We ran mBEEF on the (100) surface of ScRhPtSn (I-4m2) (4.2 Å film) and found that its N(E) within ~0.2 eV of EF is 0.448 states/eV per atom.
We ran r2SCAN meta-GGA on a neutral Pt-site vacancy in rhombohedral AlPtSr2 (R3m) (28-atom cell) and found that its average outward relaxation of the first-neighbor shell around the defect is 0.148 angstrom and its maximum host-atom displacement is 0.149 angstrom.
When Sc4AlN3 (P63/mmc) is calculated with HSE06 hybrid DFT, the N(E) within ~0.4 eV of EF is 0.181 states/eV per atom, the Hill-averaged shear modulus GH is 114.0 GPa, the polycrystalline Young's modulus (Hill) is 272.2 GPa, the elastic stiffness coefficient c11 is 316.8 GPa, the elastic stiffness coefficient c12 is 85.21 GPa and the elastic stiffness coefficient c13 is 58.40 GPa.
We ran r²SCAN+rVV10 on VPd5 (Cmmm) and found that its computed band-gap energy is 0.00 eV.
We ran optB86b-vdW on rhombohedral ordered Sn0.25Ge0.75 (R3m) (remark: doubtful: it includes the strain energy of another functional's geometry) and found that its ΔHf is 0.04 eV atom⁻¹.
We ran WC on a P-for-Se substitution (site 3 of 4) in trigonal ordered PtSe1.6Te0.4 (P-3m1) (1 in 24) and found that its N(E) within ~0.4 eV of EF is 0.307 states/eV per atom.
We ran DFT (PBEsol) on monoclinic AlGaNAs (Cm) and found that its length of lattice vector a is 13.38 angstrom, its lattice constant b is 3.558 angstrom and its lattice parameter c is 8.467 angstrom.
We ran r²SCANh on Ga3AlSb4 (Pm) and found that its computed maximum gap around the Fermi energy is 0.908 eV and its computed electronic gap between occupied and empty levels is 0.908 eV.